Mg2TeSe [R3m, No. 160], P_Se by the study of a defect (r2SCAN+rVV10, against HSE06's band edges, with one trapped carrier's self-interaction removed) -> mid-gap defect formation energy in the most favourable chemical-potential limit 0.71 eV
wurtzite InSb [P63mc], interstitial Ni by the study of a defect (r2SCAN+rVV10, against HSE06's band edges) -> mid-gap defect formation energy in the most favourable chemical-potential limit 1.78 eV, interstitial formation energy at mid-gap (elemental reference) 1.44 eV
Ag3Ge5P6 [I-43m, No. 217], Li_i by the study of a defect (r2SCAN, against HSE06's band edges) -> mid-gap defect formation energy in the most favourable chemical-potential limit 1.08 eV, interstitial formation energy at mid-gap (elemental reference) -0.10 eV
Ti2Sn3O10 [Cmm2, No. 35], Fe_Ti by the study of a defect (r2SCAN, against HSE06's band edges) -> mid-gap defect formation energy in the most favourable chemical-potential limit 0.61 eV
Bi2Si2O7 [C2/m, No. 12], As_i by the study of a defect (r2SCAN, against HSE06's band edges) -> mid-gap defect formation energy in the most favourable chemical-potential limit 1.97 eV, interstitial formation energy at mid-gap (elemental reference) 1.97 eV
β-CdP2, Cu_Cd by the study of a defect (r2SCAN, against HSE06's band edges) -> mid-gap defect formation energy in the most favourable chemical-potential limit 0.35 eV, ΔHf of the defect at EF = E_VBM + Eg/2 on its energetically preferred site, in its most favorable growth limit 0.35 eV
α-Bi2Mo3O12, Zn_Bi by the study of a defect (r2SCAN, against HSE06's band edges) -> mid-gap defect formation energy in the most favourable chemical-potential limit 1.40 eV
Ca5Ge3O11 [P-1, No. 2], N_O by the study of a defect (r2SCAN, against HSE06's band edges) -> mid-gap defect formation energy in the most favourable chemical-potential limit 2.11 eV